Q: What does revPBE give for indium substituting for titanium in SrTiO3 in R3m (1 out of 7) (remark: doubtful: it includes the strain energy of another functional's geometry)?
A: The energy of substitution is 7.3 eV.

Q: What does DFT-PBE give for Bi substituting for Te in rock-salt PbTe in Fm-3m (1 in 16) (remark: doubtful: it includes the strain energy of another functional's geometry)?
A: The energy of substitution is 1.5 eV.

Task: estimate the DFT (LDA) result for selenium substituting for sulfur in MoSTe in P-3m1 (1 out of 8) (remark: doubtful: it includes the strain energy of another functional's geometry).
Answer: energy of substitution 0.5 eV

Task: estimate the DFT-PBE result for Pb substituting for In in CuInSSe in R3m (1 in 7).
Answer: energy of substitution 0.7 eV

Task: estimate the DFT-PBEsol result for phosphorus substituting for carbon (next to 4 Si) in NbSi4C5 in Cm (1 out of 25).
Answer: energy of substitution 0.8 eV

Q: What does optB86b-vdW give for indium substituting for magnesium in MgAl3B8 in P6/mmm (1 out of 4) (remark: doubtful: it includes the strain energy of another functional's geometry)?
A: The energy of substitution is 2.8 eV.

Q: What does DFT-PBE give for molybdenum substituting for tungsten (next to 1 Ge and 9 Si) in W3GeSi5 in Fmm2 (1 out of 9) (remark: doubtful: it includes the strain energy of another functional's geometry)?
A: The energy of substitution is -0.5 eV.

Task: estimate the PBE+D3(BJ) result for Ta substituting for Nb in NbWSe3Te in P3m1 (1 in 4).
Answer: energy of substitution 0.2 eV

Task: estimate the MACE-MPA-0+D3(BJ) (machine-learned potential) result for Cd substituting for Li (site 1 of 2) in Li4NaF5 in I4/mmm (1 in 20).
Answer: energy of substitution 3.3 eV

Q: What does PBE+D3(BJ) give for P substituting for S in TaWS2Se2 in P-6m2 (1 in 8)?
A: The energy of substitution is 1.6 eV.

Task: estimate the r²SCAN+D3(BJ) result for chlorine substituting for sulfur (site 1 of 2) in ordered GaSe0.5S0.5 in R3m (1 out of 8).
Answer: energy of substitution 1.1 eV

Q: What does optB88-vdW give for Bi substituting for Te (site 3 of 3) in Mo4S3Se2Te3 in Cm (1 in 6) (remark: doubtful: it includes the strain energy of another functional's geometry)?
A: The energy of substitution is 1.2 eV.

Q: What does DFT-PBE give for aluminum substituting for silicon in ordered Ge0.75Si0.25 in R3m (1 out of 7) (remark: doubtful: it includes the strain energy of another functional's geometry)?
A: The energy of substitution is 0.2 eV.

Task: estimate the DFT-PBEsol result for oxygen substituting for nitrogen (site 2 of 4) in Si2GeN4 in P21/m (1 out of 16).
Answer: energy of substitution 0.0 eV

Task: estimate the DFT-r2SCAN result for P substituting for C (site 2 of 3) in Zr2W2C3 in R3m (1 in 12).
Answer: energy of substitution 1.0 eV

Q: What does PET-OMat-S (machine-learned potential) give for cadmium substituting for indium in InBN2 in P-4m2 (1 out of 8)?
A: The energy of substitution is 0.7 eV.

Q: What does r²SCAN+rVV10 give for arsenic substituting for selenium (next to 3 Ti) in TiMoS2Se2 in P3m1 (1 out of 8) (remark: doubtful: it includes the strain energy of another functional's geometry)?
A: The energy of substitution is 1.9 eV.

Q: What does PET-OMat-S (machine-learned potential) give for nitrogen substituting for sulfur in ordered HfS0.5Se0.5Te in P3m1 (1 out of 4) (remark: doubtful: it includes the strain energy of another functional's geometry)?
A: The energy of substitution is 0.5 eV.

Q: What does DFT (LDA) give for Al substituting for Ge (site 2 of 2) in ScGe2SbTe5 in P3m1 (1 in 8) (remark: doubtful: it includes the strain energy of another functional's geometry)?
A: The energy of substitution is -0.3 eV.

Task: estimate the PW91 result for aluminum substituting for tin in SnS2 in I41/amd (1 out of 8) (remark: doubtful: it includes the strain energy of another functional's geometry).
Answer: energy of substitution -0.7 eV

Q: What does PET-OMat-S (machine-learned potential) give for Nb substituting for Ta (6-fold site) in MgTiTa2O8 in P2 (1 in 4)?
A: The energy of substitution is 1.2 eV.

Q: What does r²SCAN+rVV10 give for tin substituting for aluminum (site 1 of 3) in GaAl2P3 in C222 (1 out of 8) (remark: doubtful: it includes the strain energy of another functional's geometry)?
A: The energy of substitution is 2.4 eV.

Q: What does PET-MAD-S 1.6 (machine-learned potential) give for arsenic substituting for selenium in rocksalt PbSe (1 out of 16)?
A: The energy of substitution is 1.3 eV.

Q: What does AM05 give for chromium substituting for tungsten in WSiC2 in R3m (1 out of 7) (remark: doubtful: it includes the strain energy of another functional's geometry)?
A: The energy of substitution is 0.0 eV.

Q: What does DFT-PBE give for aluminum substituting for silicon (site 2 of 3) in ordered Sn0.5GeSi1.5N4 in Pm (1 out of 9)?
A: The energy of substitution is 0.5 eV.

Task: estimate the DFT-PBE result for sulfur substituting for oxygen (4-fold site) in ordered Hf0.25Zr0.5Ti0.25O2 in Fmm2 (1 out of 16) (remark: doubtful: it includes the strain energy of another functional's geometry).
Answer: energy of substitution 3.8 eV

Q: What does SevenNet-0 (machine-learned potential) give for Ag substituting for Ni in Hf2PtNiGe2 in P-4m2 (1 in 4)?
A: The energy of substitution is 2.1 eV.

Task: estimate the PET-OMat-S (machine-learned potential) result for Sn substituting for Ga (site 3 of 3) in Ga3AlO6 in Cm (1 in 9).
Answer: energy of substitution 2.6 eV

Task: estimate the rev-vdW-DF2 result for tin substituting for bismuth in GeBi2Te4 in R-3m (1 out of 8).
Answer: energy of substitution 0.1 eV

Q: What does DFT-PBE give for silver substituting for zinc in BeZnO2 in I-42d (1 out of 10)?
A: The energy of substitution is 3.8 eV.

Task: estimate the DFT-r2SCAN result for germanium substituting for arsenic in CuPt-type GaAs0.5Sb0.5 (1 out of 7).
Answer: energy of substitution 1.0 eV

Task: estimate the DFT-PBE result for mercury substituting for gallium (site 3 of 3) in ordered Ga0.5Al0.5As in P3m1 (1 out of 9) (remark: doubtful: it includes the strain energy of another functional's geometry).
Answer: energy of substitution 1.6 eV